| Crystal | Case | Functional | Remark | Total electron-impact ionization cross section at 100 eV [Å²] | Total electron-impact ionization cross section at 200 eV [Å²] | Total electron-impact ionization cross section at 500 eV [Å²] | Total electron-impact ionization cross section at 1000 eV [Å²] |
|---|---|---|---|---|---|---|---|
| gaseous TaCl4(OSiH3) | name: tetrachloro(siloxo)tantalum | binary-encounter-Bethe (BEB) theory on G0W0 levels//ωB97X-D3(BJ) | not checked against measurements | 22.6 | 17.6 | 10.1 | 6.10 |